AgZnSbO4 (I-4) / r²SCAN / formation energy: -1.14 eV/atom
TiMnFePt (F4̄3m), +1.5% equibiaxial strain in (001) / GGA-PBEsol / density: 10.85 g/cm³ / mean distance to the nearest neighbour: 2.601 Å / shortest distance from Pt to its first shell of neighbours: 2.601 Å / longest distance from Pt to its first shell of neighbours: 2.601 Å / strain normal to the (001) plane: -2.013 %
Li₈Cu (I4/mmm), +2% (100) biaxial strain, out-of-plane dimension fixed / r²SCAN / density of states within about 0.2 eV of the Fermi level: 0.439 states/eV per atom
Mn₂CoS₂O₄ (Cm), uniaxial [010] strain of +0.8% / PBEsol+DMFT / largest lasting moment of a d shell in the paramagnet: 3.046 μB / largest instantaneous moment of a d shell: 3.259 μB
Ca₂AgHgAs₂ (P6̄m2), constrained to the Ca₂AgAuAs₂ lattice / GGA-PBEsol / density of states within about 0.2 eV of the Fermi level: 0.487 states/eV per atom
MgV₅O₁₂ (C2), uniaxial [100] strain of +1% / r²SCAN / largest spin moment on one atom: 1.740 μB / energy relative to the unstrained cell: 0.347 meV/atom / uniaxial stress, positive in tension: 0.852 GPa
AuGaSTe (Cc) / AM05 / volume: 25.5 Å³/atom
Mn3Ni5 (Cmmm) / GGA-PBEsol / density of states within about 0.2 eV of the Fermi level: 0.848 states/eV per atom / spin polarisation near the Fermi level: 18.23 % / largest spin moment on one atom: 3.287 μB